DFT results

| crystal | space group | case | theory | remark | substitution energy [eV] |
|---|---|---|---|---|---|
| tetragonal Au | I4/mmm | Zn on a lattice site (Zn$_{\mathrm{Au}}$), +1.6% (001) epitaxial strain, dopant fraction 1/27 | PBE | doubtful: it includes the strain energy of another functional's geometry | -0.34 |
| tetragonal CsMn$_{2}$P$_{2}$ | I4/mmm | Ba substitutional on Cs (Ba$_{\mathrm{Cs}}$), substitution level 1/5 | SevenNet-0 (machine-learned potential) | - | -1.17 |
| CdHg2Te3 | P3m1 | Bi substituting for Te (next to 1 Cd and 3 Hg), 1 in 12 | PBE | doubtful: it includes the strain energy of another functional's geometry | 1.45 |
| sillimanite (Al$_{2}$SiO$_{5}$) | Pnma | F substitutional on O (F$_{\mathrm{O}}$) (next to 1 Si), substitution level 1/20 | r2SCAN | - | 4.26 |
| orthorhombic MgAl$_{2}$O$_{4}$ | Imma | Si substitutional on Al (Si$_{\mathrm{Al}}$) (6-fold site), substitution level 1/8 | PBEsol | doubtful: it includes the strain energy of another functional's geometry | 4.03 |
| rutile SnO$_{2}$ | - | Bi substitutional on Sn (Bi$_{\mathrm{Sn}}$), +3% (001) epitaxial strain, dopant fraction 1/8 | r2SCAN | doubtful: it includes the strain energy of another functional's geometry | 3.07 |
| hexagonal HfMoN$_{2}$ | P-6m2 | O substitutional on N (O$_{\mathrm{N}}$), substitution level 1/18 | LDA | doubtful: it includes the strain energy of another functional's geometry | -0.62 |
| HfSTe | P-6m2 | Se substituting for S, 1 in 8 | PBE+D3(BJ) | - | 0.41 |
| rhombohedral Au3KRb2Sb2 | R-3m | Ba_K, 1 in 4 | LDA | doubtful: it includes the strain energy of another functional's geometry | -0.49 |
| tetragonal RbZn$_{4}$As$_{3}$ | P4/mmm | Cs substitutional on Rb (Cs$_{\mathrm{Rb}}$), substitution level 1/4 | PBEsol+D3 | doubtful: it includes the strain energy of another functional's geometry | -0.17 |
| MgZnSn2O6 | R3 | Ga substituting for Zn, 1 in 4 | PBE | - | 0.21 |
| trigonal SnGeSSe$_{3}$ | P3m1 | Bi substitutional on Sn (Bi$_{\mathrm{Sn}}$), -1.6% (0001) epitaxial strain, dopant fraction 1/4 | PBE+D3(BJ) | - | 1.24 |
| monoclinic MgTiTa$_{2}$O$_{8}$ | P2 | Ru substitutional on Ta (Ru$_{\mathrm{Ta}}$) (6-fold site), substitution level 1/4 | PBEsol | - | 7.43 |
| chalcopyrite AgInSe$_{2}$ | - | Pb substitutional on In (Pb$_{\mathrm{In}}$), substitution level 1/8 | PBE | - | 0.92 |
| Li3Ga2 | R-3m | Cu substituting for Ga, 1 in 14 | PBEsol | - | 0.54 |
| hexagonal InCuGa$_{2}$O$_{4}$ | P-6m2 | Cd substitutional on Ga (Cd$_{\mathrm{Ga}}$), substitution level 1/8 | MACE-MPA-0 (machine-learned potential) | - | 2.73 |
| monoclinic Si$_{4}$GeSn$_{3}$ | Cm | Sb substitutional on Ge (Sb$_{\mathrm{Ge}}$), substitution level 1/4 | LDA | doubtful: it includes the strain energy of another functional's geometry | 0.65 |
| PbCdI4 | R-3m | Al substituting for Pb, 1 in 4 | PBE+D3(BJ) | - | 1.12 |
| fluorite-type CoSi2 | Fm-3m | Mn substituting for Co, 1 in 8 | LDA | doubtful: it includes the strain energy of another functional's geometry | 1.54 |
| tetragonal Ge$_{2}$CO$_{2}$ | I-4m2 | Cl substitutional on O (Cl$_{\mathrm{O}}$), biaxially strained by -0.5% in the ordered crystal's own (001) plane, 1 out of 10 | LDA | doubtful: it includes the strain energy of another functional's geometry | 2.84 |
| rocksalt RbI | - | Te substitutional on I (Te$_{\mathrm{I}}$), substitution level 1/16 | PBE+D3(BJ) | doubtful: it includes the strain energy of another functional's geometry | 3.04 |
| cubic ThAl$_{2}$ | Fd-3m | Ge substitutional on Al (Ge$_{\mathrm{Al}}$), substitution level 1/16 | r²SCAN+rVV10 | - | -0.03 |
| SnC | P63mc | N substituting for C (site 2 of 3), 1 in 24 | r²SCAN+D3(BJ) | doubtful: it includes the strain energy of another functional's geometry | -0.28 |
| monoclinic HfZrTi$_{2}$Si$_{8}$ | Cm | vanadium substitutional on Ti, substitution level 1/4 | r²SCAN+SOC | doubtful: it includes the strain energy of another functional's geometry | 1.06 |
| nevskite (BiSe) | - | Cl substitutional on Se (Cl$_{\mathrm{Se}}$) (site 1 of 3), substitution level 1/18 | PBE+D3(BJ) | - | -0.10 |
| orthorhombic GeSiO$_{4}$ | Cmmm | In substitutional on Si (In$_{\mathrm{Si}}$), substitution level 1/4 | PBE+D3 | - | 5.77 |
| hexagonal Sn$_{3}$Si$_{3}$N$_{8}$ | P-6 | Bi substitutional on Si (Bi$_{\mathrm{Si}}$), substitution level 1/6 | PBEsol | - | 5.93 |
| trigonal Zr$_{2}$TiN$_{3}$ | P-3m1 | Ta substitutional on Zr (Ta$_{\mathrm{Zr}}$), substitution level 1/8 | PBE+rVV10L | doubtful: it includes the strain energy of another functional's geometry | 1.58 |
| orthorhombic SnGeSi$_{2}$O$_{8}$ | Cmmm | Sb substitutional on Ge (Sb$_{\mathrm{Ge}}$), substitution level 1/4 | PW91 | doubtful: it includes the strain energy of another functional's geometry | 2.97 |
| thortveitite (Sc$_{2}$Si$_{2}$O$_{7}$) | - | Ti substitutional on Sc (Ti$_{\mathrm{Sc}}$), substitution level 1/10 | r2SCAN | doubtful: it includes the strain energy of another functional's geometry | 2.23 |
| tetragonal HfTa$_{2}$C$_{3}$ | I4/mmm | B substitutional on C (B$_{\mathrm{C}}$) (next to 4 Hf and 2 Ta), substitution level 1/15 | MACE-MPA-0 (machine-learned potential) | - | 0.74 |
| orthorhombic HfTiN | Cmmm | Fe substitutional on Ti (Fe$_{\mathrm{Ti}}$), substitution level 1/8 | PBEsol | - | 2.11 |